Calculated properties

[DFT (r2SCAN)] orthorhombic Sn4Zn4Sr3 (space group Immm): unscreened Drude plasma frequency ħω_p = 3.66 eV, smallest principal Drude plasma energy ħω_p = 2.00 eV, lowest volume plasmon energy Ep = 11.50 eV, plasmonic figure of merit −ε′/ε″ at 633 nm = 0.06, solar absorptivity of the opaque material = 45 %, fraction of daylight transmitted by a 10-nm-thick film = 28 %
[r2SCAN+rVV10] orthorhombic Tl2LiBr3 (space group Pnma): E_f = -1.20 eV per atom
[DFT (r2SCAN)] tetragonal AlZn2 (space group I4/mmm): σ_abs/V for a small spherical nanoparticle in water at λ = 400–700 nm = 5.7 μm²/μm³, σ_abs/V for a small spherical nanoparticle in water at λ = 700–1350 nm = 0.53 μm²/μm³
[r2SCAN+U] monoclinic Ni2Ag4F9 (space group C2/c): Ag 4d PDOS at EF (states/eV/Ag atom) = 1.20, Ni 3d PDOS at EF (states/eV/Ni atom) = 0.071, F 2p PDOS at EF (states/eV/F atom) = 0.23
[r2SCAN+rVV10] C17H15NO4 (space group P1): elastic constant C45 = -0.4 GPa, elastic constant C46 = 3.0 GPa, elastic constant C56 = 0.5 GPa
[DFT (r2SCAN)] V2PdN (space group Pmmn): K0 = 211 GPa
[r2SCAN+rVV10] rhombohedral NpY3Tl4Se8 (space group R-3m), Np-237 Moessbauer spectrometry: isomer shift (IS) at the Np site relative to NpAl2 = 21 mm/s
[DFT (r2SCAN)] tetragonal NbP2S8 (space group P-4n2): mean Bader charge on niobium atoms = 1.74 e, mean Bader charge on phosphorus atoms = 1.61 e, mean Bader charge on sulfur atoms = -0.62 e
[DFT (r2SCAN)] tetragonal Ga4Cu3PtLa2 (space group P-4m2) (remark: metallic, and in good metals electrons carry most of the heat): Pugh's ductility index (B/G) = 2.84, longitudinal speed of sound = 4.16 km/s, transverse elastic wave velocity vt = 2.04 km/s, Debye sound velocity vD = 2.29 km/s, Debye temperature TD = 257 K, minimum lattice thermal conductivity = 0.65 W/m-K
[r2SCAN+rVV10] orthorhombic LiK2P (space group Cmcm): E(VB) − E(VB−1) = 0.00 eV
[r2SCAN with spin–orbit coupling] tetragonal CrAl6Sr4O16 (space group I-4m2): spin-splitting energy ΔE (VB) = 0.00 meV, CB spin splitting = 0.00 meV
[DFT (r2SCAN)] CeIr2B2 (space group Fddd): average Bader volume per Ce atom = 19.4 Å³, average Bader volume per Ir atom = 19.4 Å³, average Bader volume per B atom = 8.5 Å³
[DFT (r2SCAN)] orthorhombic AlCu3Ni2 (space group Cmmm): unsigned quadrupole coupling constant (QCC) of Al = 3.80 MHz, highest Al NQR frequency = 1.13 MHz
[DFT (r2SCAN)] orthorhombic Ag5Mg7Sr (space group Imm2): L* value = 92, CIELAB a* (+ red, − green) = 0.00, b* (CIELAB color) = 8, C* = 8
[DFT (r2SCAN)] orthorhombic Pd2CaBa2 (space group Immm) (remark: elastically unstable): elastic constant C11 = 53.2 GPa, elastic constant C12 = 25.9 GPa, elastic constant C13 = 22.8 GPa, elastic constant C22 = 52.9 GPa, elastic constant C23 = 7.4 GPa, elastic constant C33 = 29.3 GPa
[DFT (r2SCAN)] hexagonal Ti5Ge3N (space group P63/mcm): K0 = 160 GPa
[r2SCAN+U shifted to the HSE06 gap] Na2CdMoF8 (space group C2/m): static refractive index n(0) = 1.51, optical permittivity ε_opt = 2.29, 589 nm refractive index = 1.53, double refraction at long wavelengths = 0.063, birefringence (λ = 589 nm) = 0.070, photon energy at which the direct absorption coefficient reaches 1 μm⁻¹ = 5.29 eV
[DFT (r2SCAN)] Mg2Au9Zn3 (space group C222): reflectivity at 450 nm = 73 %, reflectivity at 550 nm = 77 %, reflectivity at 633 nm = 78 %, reflectivity at 650 nm = 79 %
[r2SCAN+rVV10 shifted to the HSE06 gap] triclinic C10H8F2O2 (space group P-1): photon energy at which the direct absorption coefficient reaches 1 μm⁻¹ = 6.15 eV, computed energy difference ΔE (absorption onset minus band gap) = 0.03 eV, photon energy at which the direct absorption coefficient reaches 10 μm⁻¹ = 6.70 eV, absorption coefficient at 589 nm from direct transitions = 0.00 per μm, maximum theoretical PV efficiency for a 0.5-micrometer-thick absorber (direct absorption only) = 0.0 %
[DFT (r2SCAN)] Ca2Rh5SiB2 (space group P4/mbm): average interband ε₂ between 800 and 2500 nm = 26
[r2SCAN+rVV10] AgSn2Se4 (space group Fd-3m): principal component of the electric field gradient at the silver site = 0.00 ×10²¹ V/m², principal component of the electric field gradient at the tin site = -1.39 ×10²¹ V/m², asymmetry parameter of the electric field gradient at Sn = 0.00, principal component of the electric field gradient at the selenium site = -2.92 ×10²¹ V/m², asymmetry parameter of the electric field gradient at Se = 0.00
[DFT (r2SCAN)] orthorhombic AlPdEr (space group Pnma): energy width ΔE of the hyperbolic window = 0.00 eV, average interband ε₂ between 800 and 2500 nm = 36
[DFT (r2SCAN)] tetragonal AgIr2B2 (space group I4/mmm): ε1 at 633 nm = 6.7, ε2 at 633 nm = 29
[r2SCAN+rVV10] orthorhombic SnY4SbN (space group Cmcm): E_f = -1.25 eV per atom